Simulation summary

Calculations on gaseous GaMe2(AsH3) (name: (arsine)dimethylgallium) with ωB97X-D3(BJ) yield a zero-point energy of 2.599 eV.

Calculations on the gas-phase dissociation HfCp(NMe2)3 → HfCp(NMe2)2 + NMe2 with r2SCAN-D4//ωB97X-D3(BJ) (remark: not checked against measurements) yield a bond dissociation energy at 0 K of 3.65 eV.

With r2SCAN, we obtain for an O atom (bonded to 3 In and 1 Ga; 2.91 Å from the defect) at interstitial H (charge -1; as a hydroxyl; nearest metals Zn at 2.4 Å, Ga at 2.9 Å, In at 2.9 Å, In at 2.9 Å and In at 3.0 Å) in amorphous 2:1:1 indium-gallium-zinc oxide (remark: not checked against measurements; a learned potential made the glass; it may ionize in a larger cell; metals trap two of the electrons, and in HSE06 such forms are almost never as stable as charge +1; without the cell's charged background, about 0.2 eV higher per unit of positive charge; with the core hole its sign may differ) an initial-state O 1s binding-energy shift (relative to its element's mean in the defect-free film) of -0.22 eV and an initial-state O 1s binding-energy shift (relative to the same atom without the defect) of -0.18 eV.

With ωB97M-V//ωB97X-D3(BJ), we obtain for the gas-phase dissociation tmeda⁺ → (CH3)2NCH2CH2⁺ (rearranged) + NMe2 (parent molecule: tetramethylethylenediamine) (remark: not checked against measurements) a dissociation energy at 0 K of 0.74 eV.